Simulation summary

AlGa3AsSb3 in Pmm2 was studied in LDA, where its E_form equals -0.19 eV per atom.
Ca4O9Ta2 in P63/m, No. 176 was studied in r2SCAN, where its E_form equals -3.31 eV per atom.
Within MACE-MPA-0+D3(BJ) (machine-learned potential), BaOSZn in P63mc, No. 186 is found to have an E_form of -1.90 eV per atom.
Within r2SCAN+D3(BJ), AgAuN4Te2 in P-1, No. 2 is found to have an E_form of 0.05 eV per atom.